Calculated properties

[DFT (r2SCAN)] BO4Sb in I41/amd, 300 K: cubic forces at classical thermal displacements percent of harmonic = 10, four phonon percent of heat carrying phonons scattering = 3, tunnelling percent of conductivity = 2
[PBEsol+SOC] GaHfPd in P-62c: root mean square Fermi speed = 0.23 ×10⁶ m/s, coupling weighted logarithmic mean phonon energy = 9.3 meV, coupling weighted root mean square phonon energy = 12 meV, lambda times mean square phonon energy = 76 meV², phonon energy below which half of lambda lies = 10 meV, highest phonon energy = 30 meV